Simulation summary

LaNi$_2$B$_2$ [#15]
functional: r2SCAN
La-site bond length averaged over the 18 nearest neighbours: 3.092 angstrom